First-principles data

At the B2GP-PLYP-D3(BJ)//ωB97X-D3(BJ) level, the gas-phase dissociative ionization e⁻ + Ge(iPr)Cl3 → GeCl3 + iPr⁺ + 2 e⁻ (remark: not checked against measurements) shows a thermodynamic energy threshold E_thr at 0 K of 10.53 eV.

According to ωB97M-V//ωB97X-D3(BJ), the gas-phase dissociative ionization e⁻ + BMe3(NH3) → BMe3⁺ + NH3 + 2 e⁻ (remark: not checked against measurements) has a thermodynamic energy threshold E_thr at 0 K of 10.30 eV.

At the ωB97M-V//ωB97X-D3(BJ) level, the gas-phase EI fragmentation MoI4 + e⁻ → [MoI3]⁺ + I + 2e⁻ (remark: not checked against measurements; includes a large, rough spin-orbit shift) shows a thermodynamic energy threshold E_thr at 0 K of 10.51 eV.

According to PBE0-D3(BJ)//ωB97X-D3(BJ), the gas-phase dissociative electron attachment e⁻ + CuCl(thf) → Cu(thf) + Cl⁻ (thf: tetrahydrofuran) (remark: not checked against measurements) has a thermodynamic energy threshold E_thr at 0 K of 1.24 eV.

At the B2GP-PLYP-D3(BJ)//ωB97X-D3(BJ) level, Br⁺ fragment ion production via e⁻ + YBr2(NH2) → YBr(NH2) + Br⁺ + 2e⁻ in the gas phase (remark: not checked against measurements) shows a thermodynamic energy threshold E_thr at 0 K of 16.40 eV.

At the r²SCAN-D4//ωB97X-D3(BJ) level, the gas-phase dissociative electron attachment e⁻ + MoO2(Me-amd)2 → MoO(Me-amd)2⁻ + O (Me-amd: N,N'-dimethylacetamidinato) (remark: not checked against measurements) shows a thermodynamic energy threshold E_thr at 0 K of 5.86 eV.

According to PBE0-D3(BJ)//ωB97X-D3(BJ), the gas-phase ion-pair process e⁻ + AsCl2(SH) → AsCl2⁺ + SH⁻ + e⁻ (remark: not checked against measurements) has a thermodynamic energy threshold E_thr at 0 K of 8.97 eV.

According to PBE0-D3(BJ)//ωB97X-D3(BJ), the gas-phase dissociative electron attachment e⁻ + Nb(SiH3)F4 → Nb(SiH3)F3⁻ + F (remark: not checked against measurements) has a thermodynamic energy threshold E_thr at 0 K of 3.36 eV.

According to CCSD(T)//ωB97X-D3(BJ), the gas-phase dissociative ionization e⁻ + SbHMe2 → SbMe2 + H⁺ + 2 e⁻ (remark: not checked against measurements) has a thermodynamic energy threshold E_thr at 0 K of 16.40 eV.

According to PBE0-D3(BJ)//ωB97X-D3(BJ), the gas-phase dissociative electron attachment e⁻ + TaF3(OH) → TaF2(OH) + F⁻ (remark: not checked against measurements) has a thermodynamic energy threshold E_thr at 0 K of 2.53 eV.

At the B2GP-PLYP-D3(BJ)//ωB97X-D3(BJ) level, ion-pair dissociation of gaseous BiI into Bi⁺ and I⁻ by electron impact (remark: not checked against measurements; an atom's spin-orbit lowering may be too small) shows a thermodynamic energy threshold E_thr at 0 K of 6.49 eV.

At the CCSD(T)//ωB97X-D3(BJ) level, the gas-phase dissociative ionization e⁻ + TeCl(OiPr) → Te(OiPr)⁺ + Cl + 2 e⁻ (remark: not checked against measurements) shows a thermodynamic energy threshold E_thr at 0 K of 10.77 eV.

At the r²SCAN-D4//ωB97X-D3(BJ) level, the gas-phase ion-pair dissociation e⁻ + Ti(O)H → TiO⁺ + H⁻ + e⁻ (remark: not checked against measurements) shows a thermodynamic energy threshold E_thr at 0 K of 8.72 eV.

At the PBE0-D3(BJ)//ωB97X-D3(BJ) level, the gas-phase EI fragmentation TaO2I + e⁻ → [TaOI]⁺ + O + 2e⁻ (remark: not checked against measurements) shows a thermodynamic energy threshold E_thr at 0 K of 14.52 eV.

According to CCSD(T)//ωB97X-D3(BJ), the gas-phase dissociative electron attachment e⁻ + SeCl(OiPr) → Se(OiPr)⁻ + Cl (remark: not checked against measurements) has a thermodynamic energy threshold E_thr at 0 K of 0.76 eV.

According to B2GP-PLYP-D3(BJ)//ωB97X-D3(BJ), the gas-phase ion-pair formation e⁻ + HfF(NMe2)2 → HfF(NMe2)⁺ + NMe2⁻ + e⁻ (remark: not checked against measurements) has a thermodynamic energy threshold E_thr at 0 K of 9.86 eV.